First-principles data

substrate-free ZrO2 film with a thickness of 6 cation layers, cut parallel to the (010) plane of the polar Pca21 crystal, c-polar, clean 2×1 slab cell, 1 Ge substituting Zr per 54 Å² cell, dopants in the top cation layer by r²SCAN+rVV10 (remark: not checked against measurements; the k-mesh can miss a band edge) → vacuum level on the side nearer the dopants minus the valence band edge energy 7.81 eV, ionisation potential of the surface furthest from the dopants 8.00 eV, surface electron affinity on the side of the slab closer to the dopants 3.75 eV, far-side electron affinity 3.94 eV, calculated band gap (counting any surface states) 4.06 eV
free-standing fluorite-type CeO2 (Fm-3m) nanosheet with (111) faces and 5 cation layers, oxygen replaced with nitrogen on both faces, 1 × (3 out, 2 in) per face per 51 Å² cell by one-shot HSE06 on r²SCAN+rVV10 orbitals and geometries (remark: this method missed its lab check; the k-mesh can miss a band edge) → IP (bulk VBM, average of both sides) 6.25 eV
a free-standing (201) film of 8 cation layers cut from antipolar orthorhombic (Pbca) HfO2, indexed on a 10.0 × 5.2 × 5.0 Å cell, with 6 H2O taken up on each face per 74 Å² cell by one-shot HSE06 on r²SCAN+rVV10 orbitals and geometries (remark: this method missed its lab check; some molecules are loosely bound and turn easily; sensitive to the arrangement of H; the k-mesh can miss a band edge) → IP (bulk VBM, average of both sides) 7.55 eV
unsupported (101) thin film of I41/amd anatase TiO2 with a thickness of 6 metal-atom layers, 2 × 1 lateral supercell, no passivation, La_Ti ×1 and F_O ×1 per 39 Å² cell, dopants in the second cation plane by one-shot HSE06 on r²SCAN+rVV10 orbitals and geometries (remark: not checked against measurements; the k-mesh can miss a band edge) → vacuum level on the side nearer the dopants minus the valence band edge energy 7.71 eV, ionisation potential of the surface furthest from the dopants 8.37 eV
t-Hf0.5Zr0.5O2 (110) slab in vacuum (P42/nmc, 12 cation layers), indexed with a = 3.6 Å, b = 3.6 Å, c = 5.2 Å, alternating Hf/Zr layers, no adsorbates by one-shot HSE06 on r²SCAN+rVV10 orbitals and geometries (remark: not checked against measurements; it may have no barrier to the lower form; only metastable; the k-mesh can miss a band edge) → ionization energy averaged over both surfaces 8.18 eV, average electron affinity (EA) of the top and bottom surfaces 2.92 eV
substrate-free ZrO2 film with a thickness of 6 cation layers, cut parallel to the (100) plane of the polar Pca21 crystal, polar axis c, 1×2 cell, bare, doped with 1 Nb for Zr and 1 N for O per 51 Å² cell, dopants in the middle layers by r²SCAN+rVV10 (remark: not checked against measurements; the doped film is only metastable; the k-mesh can miss a band edge) → ionization energy of the surface with the higher vacuum level 7.58 eV, IE (lower-E_vac face) 7.51 eV, electron affinity referenced to the higher of the slab's two vacuum levels 4.12 eV, electron affinity (E_vac − EC), lower-E_vac surface 4.05 eV, calculated band gap (counting any surface states) 3.46 eV
t-ZrO2 (101) slab in vacuum (P42/nmc, 6 cation layers), p(1×2), bare surfaces, 1 Si_Zr per 91 Å² cell in the top cation layer, hkl on a = 3.6, b = 3.6, c = 5.2 Å by one-shot HSE06 on r²SCAN+rVV10 orbitals and geometries (remark: not checked against measurements; the k-mesh can miss a band edge) → vacuum level on the side nearer the dopants minus the valence band edge energy 7.97 eV, ionisation potential of the surface furthest from the dopants 7.53 eV, surface electron affinity on the side of the slab closer to the dopants 2.80 eV, far-side electron affinity 2.36 eV, calculated band gap (counting any surface states) 5.16 eV
a free-standing (-111) film of 6 cation layers cut from monoclinic (P21/c) ZrO2, bare, doped with 2 La for Zr and 1 O vacancy per 44 Å² cell, dopants in the second cation layer by r²SCAN+rVV10 (remark: not checked against measurements; includes a move of the O vacancy to the surface; the k-mesh can miss a band edge) → vacuum level on the side nearer the dopants minus the valence band edge energy 6.82 eV, far-side electron affinity 2.86 eV, calculated band gap (counting any surface states) 3.98 eV